Calculations on H1 I3 Na4 (space group Pm-3m) with PBEsol yield an average electron effective mass of 0.42 mₑ.
Calculations on calcite CaCO3 (space group R-3c) (+3% uniaxial strain along [0001], other dimensions held) with r2SCAN (remark: doubtful) yield an average electron effective mass of 1.74 mₑ.
With PBEsol, we obtain for zinc-blende ZnO an average electron effective mass of 0.12 mₑ. As measured, ZnO (phase not stated) has an electron mass of 0.24 m_e (single crystal, bare mass, above LO phonon frequency, Faraday effect).
With PBEsol, we obtain for MgZnSe2 (space group P3m1) an average electron effective mass of 0.13 mₑ.
With PBEsol, we obtain for zinc-blende CdS (space group F-43m) (-2.4% (001) biaxial strain) an average electron effective mass of 0.11 mₑ. Measurements on unstrained CdS (wurtzite, zincblende) find an electron mass of 0.21 m_e (300 K).
Calculations on hexagonal La2O2S (space group P-3m1) (under 4 GPa pressure) with LDA yield an average electron effective mass of 0.90 mₑ.
Calculations on delafossite AgInO2 (ε_biax = +3.6% in the (0001) plane, all other strains zero) with GLLB-SC yield an average electron effective mass of 0.32 mₑ.
Calculations on ordered In0.5Al0.5N (space group P3m1) with PBEsol yield an average electron effective mass of 0.14 mₑ.
With PBE, we obtain for Br3 F1 Na4 (space group Pm-3m) an average electron effective mass of 0.37 mₑ.
With PBEsol+D3, we obtain for rock-salt MgS (space group Fm-3m) an average electron effective mass of 0.34 mₑ.
Calculations on cubic BP (under 2 GPa pressure) with LDA yield an average electron effective mass of 0.31 mₑ. In experiments on BP (zincblende, F-43m) at ambient pressure, the electron mass is 0.67 m_e (300 K).
With PBE, we obtain for ordered Sc0.5Ga0.5N (space group R3m) (keeping the ScInN2 lattice) an average electron effective mass of 0.17 mₑ.
With r2SCAN, we obtain for BNO4 (space group I-4) (remark: doubtful) an average electron effective mass of 2.12 mₑ.
With GLLB-SC, we obtain for Br1 K1 O3 (space group R3m) (+3.6% (0001) biaxial strain) an average electron effective mass of 0.76 mₑ.
Calculations on CaC2-type BaO2 (under 10 GPa pressure) with LDA yield an average electron effective mass of 0.51 mₑ.
With PBE, we obtain for Al1 B1 N2 (space group R3m) an average electron effective mass of 0.43 mₑ.
Calculations on AlGaN2 (space group P-4m2) with PBEsol yield an average electron effective mass of 0.23 mₑ.
With r2SCAN+rVV10, we obtain for Cd1 Te1 (under 1 GPa pressure) an average electron effective mass of 0.09 mₑ. Experimentally, Cd1 Te1 (zincblende, F-43m) at ambient pressure has an electron mass of 0.096 m_e (298 K).
Calculations on Li2 N2 Zr1 (space group P-3m1) with r2SCAN yield an average electron effective mass of 0.77 mₑ.
With PBEsol, we obtain for F1 In1 O1 (space group R-3m) an average electron effective mass of 0.20 mₑ.
Calculations on ScAlN2 (space group P-4m2) (+1.5% biaxial strain in the (100) plane, other dimensions held) with PBE yield an average electron effective mass of 0.67 mₑ.
Calculations on Li2 O2 Pd1 (space group Immm) (-0.75% strain applied along the [010] axis) with PBE yield an average electron effective mass of 0.82 mₑ.
With PBE, we obtain for ordered Sc0.5In0.5N (space group P-4m2) (+1% (001) biaxial strain) an average electron effective mass of 0.26 mₑ.
With PBE+D3(BJ), we obtain for Ga1 H1 Si1 Sr1 (space group P3m1) (ε_biax = +2% in the (0001) plane, all other strains zero) (remark: doubtful: the gap is so narrow that the bands may be inverted) an average electron effective mass of 0.26 mₑ.
With TPSS, we obtain for Cu2 O1 (space group Pn-3m) (under 4 GPa pressure) an average electron effective mass of 0.94 mₑ. When Cu2 O1 (Pn-3m) at ambient pressure is measured, the electron mass is 0.96 m_e.
With GFN1-xTB (tight binding), we obtain for zinc-blende SiGe (space group F-43m) (-1.5% biaxial strain in the (001) plane, other dimensions held) (remark: doubtful: the gap is so narrow that the bands may be inverted) an average electron effective mass of 0.30 mₑ.
With r2SCAN, we obtain for GaBNP (space group P3m1) an average electron effective mass of 0.24 mₑ.
Calculations on Cd2ZnTe3 (space group I-4m2) with PBEsol yield an average electron effective mass of 0.06 mₑ.
With LDA, we obtain for tetragonal GeS2 (space group I-42d) an average electron effective mass of 0.63 mₑ.
With PBEsol, we obtain for Al1 N1 (-2% (0001) biaxial strain) an average electron effective mass of 0.31 mₑ.
With GLLB-SC, we obtain for IrF3 (space group R-3c) an average electron effective mass of 3.32 mₑ.
With PBEsol, we obtain for rutile GeO2 (under 8 GPa pressure) an average electron effective mass of 0.25 mₑ.